First-principles data

rev-vdW-DF2//r²SCAN+rVV10 gives the etch step (*Si)2(*SiH)SiH + HF(g) → (*Si)2SiHF + *SiH2 (HF breaking the Si-Si dimer bond) on Si(100)-(2×1), with one H on each dimer atom (1.18 nm² cell) (remark: not checked against measurements) an adsorption energy of the reactant in the initial state, negative when bound of -0.19 eV and a reaction energy from the separated reactants to the product of -1.15 eV.